Simulation summary

Within r2SCAN and r2SCAN+rVV10, GeSbTe [Pnna] is found to have a maximum polar-mode LO frequency ωLO of 263 cm^-1. LaRbSe2 [R-3m] was studied in r2SCAN and r2SCAN+rVV10, where its maximum polar-mode LO frequency ωLO equals 198 cm^-1. Within r2SCAN+U and HSE06, Mg2MnO4 [Cmmm] is found to have a maximum polar-mode LO frequency ωLO of 737 cm^-1. Within r2SCAN and HSE06, CuBa2F6 [I4/mmm] is found to have a maximum polar-mode LO frequency ωLO of 581 cm^-1. Within r2SCAN+U and HSE06, Co2O3H3Cl [C2/m] is found to have a maximum polar-mode LO frequency ωLO of 3739 cm^-1. low kalsilite (AlKSiO4) was studied in r²SCAN, where its maximum polar-mode LO frequency ωLO equals 1129 cm^-1. Within r²SCAN, perovskite CaCsF3 is found to have a maximum polar-mode LO frequency ωLO of 454 cm^-1. Within r2SCAN and r2SCAN+rVV10, InSbS4 [P2/m] is found to have a maximum polar-mode LO frequency ωLO of 353 cm^-1.